orthorhombic O8Ti3V in Cmmm, +1.2% biaxial strain in the (100) plane / GGA-PBEsol / unit-cell edge length a: 6.433 Å / unit cell dimension b: 6.572 Å / c lattice constant: 5.898 Å / crystal density: 4.296 g/cm³ / mean NN distance: 1.935 Å / shortest Ti nearest-neighbour distance: 1.943 Å
rhombohedral HgI4Pb in R-3m / LDA / conduction-band effective mass: 0.42 m_e
tetragonal ordered Hf0.25Zr0.75Se2 in I-42m / r²SCAN / E_form: -1.3 eV/atom
TiZr2Ta5Si4 in Cmm2 / revTPSS (remark: doubtful: it includes the strain energy of another functional's geometry) / E_form: -0.7 eV/atom
monoclinic AlAsGa3P3 in Cm / GW (G0W0@PBE) / calculated VBM–CBM gap: 2.0 eV
tetragonal ordered Ge0.5Si0.5O2 in P-42_1m, +0.5% uniaxial strain along [001] / rigid-ion Morse (force field) / V/N: 9 Å3/atom
orthorhombic B2CoFe in Pmn2_1 / GGA-PBEsol / unit-cell edge length a: 2.985 Å / unit cell dimension b: 5.215 Å / c lattice constant: 3.924 Å / crystal density: 7.415 g/cm³ / mean NN distance: 1.952 Å
cubic ordered Mg0.25Zn0.75O in P-43m / GGA-PBE / E_form: -1.7 eV/atom
rhombohedral As2GaIn3P2 in R3m / PET-OMAD-S (machine-learned potential) / E_form: -0.2 eV/atom
orthorhombic zinc silicon nitride, -1.5% uniaxial strain along [010] / PBE+D3(BJ) / strain-induced change in total energy: 2.067 meV per atom / axial stress under uniaxial loading (tensile positive): -4.296 GPa
hexagonal Al9CaMn2 in P6/mmm / GGA-PBE / E_form: -0.2 eV/atom
In2GaAlN4 in Cm, +1.5% uniaxial strain along [100] / GGA-PBEsol / longest Al–neighbour distance in the first coordination sphere: 1.978 Å / average transverse strain: -0.371 %